cubic SiC (3C, F-43m) doped with 7.6×10²⁰ cm⁻³ Se (1.56% of the C sites), periodic charge-neutral doping, pristine r2SCAN lattice constants, SOC not included
functional: LAK on r2SCAN geometries
remark: the same calculation in HSE06 missed its lab check; the mass is rough, as the band is strongly mixed
m*_e,opt: 0.375 m_e
ω_p (unscreened): 2.36 eV